Simulation summary

We ran HSE06-D3(BJ)//r²SCAN+rVV10 on the etch step (*Si)SiF3 + *Ge-F → *Si + *Ge + SiF4(g) (SiF4 leaving, with a neighbour's F; once the site has reacted with 2 F2) on Si0.5Ge0.5(100)(2×1) with one F per dimer atom (initial bond lengths of one Si at the site: Si–F 1.56, 1.59 and 1.60 Å, Si–Si 2.34 Å, 1.22 nm² surface cell) (remark: not checked against measurements; one random arrangement of the alloy; the atom is taken from another neighbour than the equation's) and found that its reaction energy to separated products at the most favorable site found is 0.01 eV.
We ran RPBE//r²SCAN+rVV10 on the reaction MoCl5 → MoCl4* + Cl* (dissociative adsorption) on m-HfO2(-111) (clean) (A = 1.31 nm² per surface cell) (remark: not checked against measurements; the product has a lower form) and found that its energy of the product relative to the separated reactants is -1.24 eV.
When H loss from SiH3CH3* to form SiH2CH3* and H* on the Si-terminated (111) facet of C54-type TiSi2 already bearing 5.9 I adatoms per nm² (in-plane cell area 1.36 nm²) is calculated with r²SCAN+rVV10//rev-vdW-DF2 (remark: not checked against measurements; the surface itself rearranges; the layer has a lower arrangement that the search missed), the reaction energy for separately adsorbed reactants and products is -0.10 eV.
When the reaction Ru(Me-amd)* + H* → Ru* + HMe-amd* on Al/Ru-terminated RuAl(110) (HMe-amd: N,N'-dimethylacetamidine, Me-amd: N,N'-dimethylacetamidinate) is calculated with optB88-vdW//rev-vdW-DF2 (remark: this method puts whole depositions too far uphill), the reaction energy for separately adsorbed reactants and products is 0.50 eV.